First-principles data

Fr3PuF7 in Cm by r²SCAN+U => mean net atomic charge of Fr from Bader analysis 0.94 e, mean net atomic charge of Pu from Bader analysis 2.76 e, mean net atomic charge of F from Bader analysis -0.80 e
Ba2SrWO6 in Fm-3m by HSE06 => theoretical Eg (direct) 4.29 eV, theoretical band gap with SOC 4.23 eV, theoretical minimum direct band gap with spin-orbit coupling 4.28 eV
Y4Mg3Ag in P4/mmm by r2SCAN => ε2 at 3 eV excluding the intraband (Drude) term 9.9, ε2 at 5 eV excluding the intraband (Drude) term 5.3
KBaUBr6 in P-31c by r²SCAN+U => E_above_hull 56 meV atom⁻¹, D_calc 3.94 g cm⁻³